First-principles data

SrCuGa2Sn (space group Imm2), on the lattice of SrAuGa2Sn / BLYP / mean density of states in a window of roughly ±0.2 eV centred on EF 0.391 states/eV per atom
Al₂Zr (space group No. 191) / HISS / mean density of states in a window of roughly ±0.2 eV centred on EF 0.300 states/eV per atom
PtMo₂Ti₃ (space group No. 123) / HSE / mean density of states in a window of roughly ±0.2 eV centred on EF 0.814 states/eV per atom
Sc3SiTe2 (space group Immm) / HSE / mean density of states in a window of roughly ±0.2 eV centred on EF 0.327 states/eV per atom / GH 45.03 GPa / VRH-averaged elastic modulus E 111.7 GPa / isotropic Poisson ratio (VRH) 0.240 / longitudinal wave speed cL in a polycrystal 5.184 km/s / transverse elastic wave velocity in the polycrystal 3.033 km/s
NbCu₂As₂ (space group No. 164) / GGA-PBEsol / mean density of states in a window of roughly ±0.2 eV centred on EF 0.642 states/eV per atom / GH 38.03 GPa / VRH-averaged elastic modulus E 104.5 GPa / second-order elastic constant C11 192.5 GPa / second-order elastic constant C12 98.34 GPa / second-order elastic constant C13 121.7 GPa
WS₂ (space group No. 166) / r2SCAN+rVV10 / mean density of states in a window of roughly ±0.2 eV centred on EF 0.360 states/eV per atom / ⟨vF⟩ 4.726 10⁵ m/s
Pd₂SrAs₂ (space group No. 139), cell parameters taken from SrCo₂As₂ / r²SCAN / mean density of states in a window of roughly ±0.2 eV centred on EF 0.717 states/eV per atom
LaPdZnSi2 (space group I-4m2), on the lattice of LaPdZnGe2 / r2SCAN+SOC / mean density of states in a window of roughly ±0.2 eV centred on EF 0.246 states/eV per atom
MoN (space group No. 194), under biaxial strain of -1.2% in the (11-20) plane / MS-PBEl / mean density of states in a window of roughly ±0.2 eV centred on EF 0.355 states/eV per atom / strain-induced change in total energy 7.542 meV per atom / ⟨σ∥⟩ (tension positive) -9.545 GPa
Ga₂CuCaSi (space group No. 44) / HSE12+SOC / mean density of states in a window of roughly ±0.2 eV centred on EF 0.158 states/eV per atom
Pt8Ag (space group I4/mmm), on the lattice of Pt8Cu / GGA-PBEsol / mean density of states in a window of roughly ±0.2 eV centred on EF 1.416 states/eV per atom
Rh3PtAl4 (space group Pmmm) / HSE12s / mean density of states in a window of roughly ±0.2 eV centred on EF 0.216 states/eV per atom